At the HSE06 on r²SCAN geometries level, an O atom (bonded to 3 In and 1 Zn; 3.40 Å from the defect) at interstitial H (charge -1; as a hydroxyl; nearest metals Zn at 2.3 Å, In at 2.5 Å, In at 2.6 Å, In at 3.0 Å and Ga at 3.5 Å) in InGaZnO₄ in a low-density amorphous state at 5.53 g/cm³ (remark: such values missed their lab check; a learned potential made the glass; metals trap two of the electrons, and in HSE06 such forms are almost never as stable as charge +1; includes a lasting rearrangement of the glass) shows an oxygen-17 quadrupolar coupling C_Q of -2.66 MHz.